Simulation summary

When gaseous HfOBr2⁻ (doublet, anion of: dibromooxohafnium) is calculated with ωB97X-D3(BJ), the zero-point energy is 0.099 eV.
When an O atom (bonded to 3 In and 1 Zn; 2.74 Å from the defect) at an O vacancy holding two H (charge 0; as two H on metals; the missing O was bonded to 1 In and 3 Zn; nearest metals Zn at 2.1 Å, Zn at 2.1 Å, Zn at 2.3 Å, In at 2.3 Å and Zn at 3.2 Å) in a-In-Zn-O (cation ratio In:Zn = 1:3) is calculated with HSE06 on r²SCAN geometries (remark: such values missed their lab check; a learned potential made the glass), the quadrupole coupling C_Q of ¹⁷O is 2.88 MHz.